monoclinic HfO2 in P21/c, Ti on Hf's site next to interstitial O, charge +1, spin 1/2, about C1 symmetry
functional: HSE06 hybrid DFT
sum of Hf atomic spin populations: -0.02 electrons
sum of O atomic spin populations: 1.03 electrons
sum of Ti atomic spin populations: -0.01 electrons